First-principles data

(001) B20 RuGe surface, 9.8 Å film | DFT (LDA) (remark: doubtful: it includes the strain energy of another functional's geometry) | specific surface energy 2.06 J m⁻²
W, (110) surface slab, about 9 Å thick | DFT (PBEsol) | work function 4.89 eV